* KCdTl (Imma): r²SCAN volume 31.3 Å^3/atom
* strontium lead tin iodide SrPbSnI$_6$ (R3m): rev-vdW-DF2 volume 42.5 Å^3/atom
* TiIrBe (P-62m): GGA-PBE volume 12.6 Å^3/atom
* potassium lutetium hafnium oxide K$_2$Lu$_2$HfO$_6$ (C2/m): r2SCAN+rVV10 volume 15.9 Å^3/atom